{"compound": "2H-AlN", "system": "nitrogen–aluminum divacancy (V(N)–V(Al)), charge +3, spin 3/2, about Cs symmetry, nucleus: Al with 4 N at 1.87 to 1.90 Å, 1.9 Å from the atom with the most spin, mean of 2 alike", "method": "HSE06", "remark": "a state with opposed spins is lower; the ground state is unsure; the isotropic part lacks core polarization", "isotropic ²⁷Al HFCC [MHz]": -8.79, "²⁷Al dipolar hyperfine coupling b (A∥ = a_iso + 2b) [MHz]": 0.52}
{"compound": "alpha-Al2O3", "space_group": "R-3c", "system": "vacancy of O, charge -1, spin 1/2, about C1 symmetry, nucleus: Al with 5 O at 1.83 to 2.05 Å, 3.61 Å from the atom with the most spin", "method": "HSE06", "remark": "this charge is never the stable one; the isotropic part lacks core polarization", "isotropic ²⁷Al HFCC [MHz]": 529, "²⁷Al dipolar hyperfine coupling b (A∥ = a_iso + 2b) [MHz]": 22.2}